Simulation summary

When chalcopyrite AgGaTe2(103) grown on chalcopyrite AgAlTe2(103), fit 3 is calculated with HSE06 hybrid DFT (remark: not checked against measurements), the valence band step from AgAlTe2 to AgGaTe2 is 0.27 eV and the conduction band step from AgAlTe2 to AgGaTe2 is -0.62 eV.

We ran r2SCAN with HSE06 band edges on crystalline Cr3Hf/a-ZrO2, with 7 interfacial O atoms per nm² (remark: a learned potential made the glass; doubtful) and found that its φBp is 4.294 eV.

We ran r2SCAN+rVV10 with HSE06 band edges on cubic PbSe(110) grown on cubic Dy2O3(110) (remark: 4f levels left out) and found that its valence band step from Dy2O3 to PbSe is 2.35 eV.

When amorphous Zr0.6Hf0.4O2 on GaN is calculated with r2SCAN meta-GGA (remark: a learned potential made the glass), the density of the insulating layer is 6.857 g cm⁻³ and the optical permittivity of the dielectric is 4.459.

We ran r2SCAN+rVV10 on I4/mcm Hf2Si(211) on P63/mmc CaIn2P2(0001) (remark: this method failed a lab check: work of separation) and found that its work of separation (WoS) is 2.25 J m⁻².

When Pd(111) on a TaSi2(10−11) (C40 structure) substrate is calculated with r2SCAN+rVV10, the equilibrium interfacial distance d0 is 1.59 Å.

We ran r2SCAN meta-GGA on the VB/Si(001) metal-semiconductor junction and found that its energy per unit interface area is 2.05 J m⁻².

We ran r2SCAN+rVV10 on B2 YAg(100) on a tetragonal AlGaAs2(001) [zincblende (100)] substrate (remark: this method failed a lab check: work of separation) and found that its work of separation (WoS) is 2.33 J m⁻².

We ran r2SCAN meta-GGA on the PtGa2/CdS(10-10) metal-semiconductor junction and found that its energy per unit interface area is 0.67 J m⁻².

We ran r2SCAN+rVV10 on Sb(0001) on a WO2(111) (tugarinovite structure) substrate and found that its interfacial cleavage energy is 0.75 J m⁻², its effective work of adhesion min(W_sep, 2γ_metal) is 0.60 J m⁻², its contact angle is 0 degrees and its equilibrium interfacial distance d0 is 2.18 Å.

When monoclinic Al2O3(100) on a cubic VN(100) substrate is calculated with r2SCAN+rVV10 (remark: an idealized interface; this method failed its lab check), the inverse interfacial capacitance density including ionic relaxation is 1.0 m²/F and the added EOT (electronic + ionic response) is 0.4 Å.

When tetragonal ZnSiAs2(100) grown on cubic AlP(100), fit 2 is calculated with r2SCAN+rVV10 with HSE06 band edges (remark: not checked against measurements), the valence band step from AlP to ZnSiAs2 is 1.01 eV and the conduction band step from AlP to ZnSiAs2 is 0.44 eV.

When largely disordered AlPt on amorphous HfSiO4 with 2 O/nm² between them is calculated with r2SCAN meta-GGA (remark: a learned potential made the glass; this method failed its lab check), the effective workfunction Φ_eff is 4.710 eV.

When Nb3Ge on InGaAs2(110) is calculated with r2SCAN meta-GGA, the energy per unit interface area is 0.67 J m⁻².

When orthorhombic YSi(111) on a rhombohedral NaYS2(10-14) substrate is calculated with r2SCAN+rVV10 (remark: this method failed a lab check: work of separation), the work of separation (WoS) is 0.73 J m⁻².

We ran r2SCAN+rVV10 on cubic DyH2(111) on a hexagonal Sc2O2S(0001) substrate (remark: this method failed a lab check: work of separation) and found that its work of separation (WoS) is 1.95 J m⁻².